Calculated properties

Calculations on CaCdZn2O4 [Amm2] with MACE-MPA-0 (machine-learned potential) yield a polycrystalline transverse sound velocity of 2.090 km/s and a Θ_D (elastic) of 282.8 K.
Calculations on In2PBr [Pmn21] with GGA-PBEsol yield a polycrystalline transverse sound velocity of 1.628 km/s and a Θ_D (elastic) of 181.0 K.
With PET-OMat-S (machine-learned potential), we obtain for ZrTi3Ge4Si4 [C222] a polycrystalline transverse sound velocity of 3.917 km/s and a Θ_D (elastic) of 513.5 K.
With PET-OMat-S (machine-learned potential), we obtain for Ag5AuIn2 [C222] a polycrystalline transverse sound velocity of 1.182 km/s and a Θ_D (elastic) of 149.5 K.
Calculations on Ba3B6SnGeO16 [P1] with MACE-MPA-0 (machine-learned potential) yield a polycrystalline transverse sound velocity of 2.579 km/s and a Θ_D (elastic) of 367.1 K.
Calculations on Sr2CaAsBr3 [P4/mmm] with PET-OMat-S (machine-learned potential) yield a polycrystalline transverse sound velocity of 2.324 km/s and a Θ_D (elastic) of 237.0 K.
With GGA-PBEsol, we obtain for MgZnSi2O6 [C2/c] a polycrystalline transverse sound velocity of 4.063 km/s and a Θ_D (elastic) of 603.7 K.
Calculations on CaCu2Pt3 [Cmmm] with PET-OMAD-S (machine-learned potential) yield a polycrystalline transverse sound velocity of 2.188 km/s and a Θ_D (elastic) of 287.2 K.
With PET-OMat-S+D3(BJ) (machine-learned potential), we obtain for Cu3TaSeS3 [R3m] a polycrystalline transverse sound velocity of 2.177 km/s and a Θ_D (elastic) of 264.7 K.
With PET-OMat-S (machine-learned potential), we obtain for Li2AlGaTe4 [I-4] a polycrystalline transverse sound velocity of 1.819 km/s and a Θ_D (elastic) of 192.7 K.
With bond-order (force field), we obtain for ZnCd7Te8 [P3m1] a polycrystalline transverse sound velocity of 1.695 km/s and a Θ_D (elastic) of 175.6 K.
Calculations on Ba2Sc4HfZrO12 [Pm] with MACE-MPA-0 (machine-learned potential) yield a polycrystalline transverse sound velocity of 3.322 km/s and a Θ_D (elastic) of 469.6 K.
With MACE-MPA-0 (machine-learned potential), we obtain for Zn3CdS3Se [Amm2] a polycrystalline transverse sound velocity of 2.361 km/s and a Θ_D (elastic) of 278.7 K.
Calculations on TiWTa2Ge4Si4 [C222] with PET-OMAD-S (machine-learned potential) yield a polycrystalline transverse sound velocity of 3.424 km/s and a Θ_D (elastic) of 460.7 K.
Calculations on LiGaSeS [Cm] with GGA-PBEsol yield a polycrystalline transverse sound velocity of 2.108 km/s and a Θ_D (elastic) of 252.9 K.
Calculations on luzonite-type In0.25Ga0.75P [P-43m] with PET-MAD-S 1.6+D3(BJ) (machine-learned potential) yield a polycrystalline transverse sound velocity of 3.191 km/s and a Θ_D (elastic) of 381.3 K.